Simulation summary

Q: What does SevenNet-l3i5 (machine-learned potential) give for WNiAl [Cmmm] (remark: doubtful: it relaxed to a cell whose proportions differ from the given one's by over 8%)?
A: The mean atomic volume is 13.7 Å3/atom.

Task: estimate the PBEsol result for SrRhIrGe2 [I-4m2, #119] (biaxial ε_∥ = +1%, (110) plane).
Answer: density of states within about 0.2 eV of the Fermi energy 0.282 states/eV per atom, strain-induced change in total energy 2.295 meV/atom and average in-plane stress (σ_xx + σ_yy)/2 (tensile > 0) 2.069 GPa